DFT results

Mo/o-ZrO2/Mo stack in short circuit ((001)-oriented Pca2_1 film, (110)-oriented metal), 8 cation planes thick, bcc Mo strained to fit the film, abrupt single-domain model, polarization counted from cubic fluorite, with 1/2 N added for each outermost cation at its top interface, polarized toward the top interface, planes counted from the interface that the polarization points away from by r2SCAN+rVV10 (remark: not checked against measurements) => DOS at the Fermi level in cation layer 1 0.099 per eV per cation, DOS at the Fermi level in cation layer 2 0.0065 per eV per cation, DOS at the Fermi level in cation layer 3 0.00037 per eV per cation, DOS at the Fermi level in cation layer 4 4.6e-05 per eV per cation, DOS at the Fermi level in cation layer 5 8.4e-05 per eV per cation, DOS at the Fermi level in cation layer 6 0.0011 per eV per cation
polar Pca2_1 Hf0.5Zr0.5O2(001) slab between the Ti faces of two TiN(111) electrodes shorted together, 8 cation planes thick, ordered alloy, rock-salt TiN strained to fit the film, abrupt single-domain model, polarization counted from cubic fluorite, with Pt in place of the metal of the electrode's first plane at its top interface, polarized away from the top interface, planes counted from the interface that the polarization points away from by r2SCAN+rVV10 (remark: not checked against measurements; an electrode reconstructed; the film became distorted at an interface) => DOS at the Fermi level in cation layer 1 0.017 per eV per cation, DOS at the Fermi level in cation layer 2 0.0011 per eV per cation, DOS at the Fermi level in cation layer 3 9.9e-05 per eV per cation, DOS at the Fermi level in cation layer 4 2.2e-05 per eV per cation, DOS at the Fermi level in cation layer 5 0.00023 per eV per cation, DOS at the Fermi level in cation layer 6 0.0050 per eV per cation
short-circuited TiN(111)/Al0.67Sc0.33N(0001)/TiN(111) capacitor with a wurtzite film and Ti-terminated electrodes, 8 cation planes thick, ordered alloy with zigzag chains of the rarer cation, rock-salt TiN strained to fit the film, single domain, with Al in place of the metal of the electrode's first plane at its top interface, polarized toward the top interface, planes counted from the interface that the polarization points away from by r2SCAN+rVV10 (remark: not checked against measurements; the electrode is strained by up to 5.6%) => DOS at the Fermi level in cation layer 1 0.091 per eV per cation, DOS at the Fermi level in cation layer 2 0.012 per eV per cation, DOS at the Fermi level in cation layer 3 0.0016 per eV per cation, DOS at the Fermi level in cation layer 4 0.00017 per eV per cation, DOS at the Fermi level in cation layer 5 0.00011 per eV per cation, DOS at the Fermi level in cation layer 6 0.00035 per eV per cation